{"compound": "tetragonal YNpSb2", "space_group": "P4/mmm", "method": "PBEsol", "unit cell dimension a [angstrom]": 4.326, "unit cell dimension c [angstrom]": 6.099, "theoretical density [g/cm3]": 8.287, "average nearest-neighbor distance [angstrom]": 3.049, "smallest interatomic separation [angstrom]": 3.049}
{"compound": "orthorhombic BaCu3O4", "space_group": "Cmmm", "system": "In-for-Cu substitution (site 2 of 2), 1 in 12", "method": "r2SCAN", "unit cell dimension a [angstrom]": 5.571, "lattice constant b [angstrom]": 11.16, "unit cell dimension c [angstrom]": 3.911, "average distance from the dopant site to its 4 nearest neighbors [angstrom]": 2.052, "relative change in mean atomic volume [%]": 1.706}